Computed values

r2SCAN on an unrelaxed geometry taken from a crystal run on gaseous Fe(C17H23)2 (C17H23 has SMILES CC(C)(C)c1c[c-](C(C)(C)C)c2ccccc12), from the crystal structure (P21/c, Z = 4, primitive cell) finished: relative energy of the S = 1 state with respect to the S = 0 state = 77 kJ mol⁻¹, relative energy of the S = 2 state with respect to the S = 0 state = 143 kJ mol⁻¹
r2SCAN on an unrelaxed geometry taken from a crystal run on gaseous Zr(C16H29Si)(C7H7) (C16H29Si has SMILES Cc1c(C(C)C)c(C(C)C)c(C)[c-]1[Si](C)(C)C, C7H7 has SMILES C1=CC=C[CH-]C=C1), from the crystal with space group Cmce, 4 formula units per primitive cell finished: relative energy of the S = 1 state with respect to the S = 0 state = 179 kJ mol⁻¹